Simulation summary

formula & symmetry & system & theory & remark & result \\
\hline
tetragonal AlWTi$_{2}$ & P4/mmm, no. 123 & - & DFT (LDA) & - & lowest optical phonon at the zone centre (negative if imaginary) 191.1 cm⁻¹ \\
orthorhombic cesium peroxide & Cmce, no. 64 & +1.5% uniaxial strain along [010] & GAM & - & calculated band gap 1.34 eV \\
tetragonal Sn$_{2}$GaAg & P4/mmm, no. 123 & - & PET-OMat-S (machine-learned potential) & - & formation energy 0.03 eV/atom \\
trigonal BiMgCsBr$_{6}$ & P312, no. 149 & - & DFT-r2SCAN & - & formation energy -1.54 eV/atom \\
Mg3HfTi2Ir3Ga3 & Imm2 & - & WC & doubtful & hole mass (harmonic mean over directions) 0.653 m_e \\
cubic Rh$_{2}$Nb & Fd$\bar{3}$m, no. 227 & - & optB86b-vdW & - & density of states within about 0.2 eV of the Fermi level 1.469 states/eV per atom \\
ZnSnPAs & R3m & - & DFT-r2SCAN & - & lattice constant a 4.062 Å; lattice constant c 20.12 Å; density 5.025 g/cm³; mean distance to the nearest neighbour 2.463 Å \\
orthorhombic InGaNAs & Pmn2$_{1}$, no. 31 & - & PET-MAD-S 1.6 (machine-learned potential) & - & lowest optical phonon at the zone centre (negative if imaginary) 77.13 cm⁻¹ \\
tetragonal zinc tin antimonide & I$\bar{4}$2d, no. 122 & - & DFT-r2SCAN & without LO-TO splitting & highest zone-center phonon 200 cm-1 \\
tetragonal Al$_{5}$RhIr$_{4}$ & P4/m, no. 83 & - & PET-OMAD-S (machine-learned potential) & - & lowest optical phonon at the zone centre (negative if imaginary) 107.1 cm⁻¹ \\
tetragonal Al$_{2}$Rh$_{3}$Nb & P4/mmm, no. 123 & on the lattice of NbRh3Ga2 & DFT-HSE06 & - & calculated band gap 0.00 eV \\
orthorhombic SnIr$_{3}$Ti$_{3}$Li$_{3}$Si$_{2}$ & Imm2, no. 44 & - & r2SCAN+D3(BJ)-ATM & - & volume 13.8 Å³/atom \\
orthorhombic Pt$_{2}$Ir$_{2}$Pb$_{4}$C$_{3}$N & Fmmm, no. 69 & - & DFT-PBEsol & - & lowest optical phonon at the zone centre (negative if imaginary) -45.33 cm⁻¹ \\
monoclinic Cu$_{2}$Lu$_{2}$Sr$_{2}$Se$_{3}$S$_{3}$ & Cm, no. 8 & -1.5% uniaxial strain along [010] & PET-MAD-S 1.6 (machine-learned potential) & - & energy relative to the unstrained cell 1.860 meV/atom; uniaxial stress, positive in tension -1.775 GPa \\
tetragonal Zn$_{2}$CdS$_{3}$ & I$\bar{4}$m2, no. 119 & +2.25% biaxial strain in the (001) plane, other dimensions held & AM05+U & - & hole mass (harmonic mean over directions) 0.379 m_e \\
hexagonal Nb$_{2}$Hf & P$\bar{6}$m2, no. 187 & - & DFT-PBEsol & - & formation energy 0.23 eV/atom \\